Calculated properties

- 4H-silicon carbide, N-N pair (N_i–N_i), polytype 4H, total charge Q = -2, local symmetry Cs: RPBE at r2SCAN's lattice (remark: further local modes may be missing) minimum N-C bond distance at the defect site 1.438 Å, 2nd-shortest N-C bond distance at the defect site 1.439 Å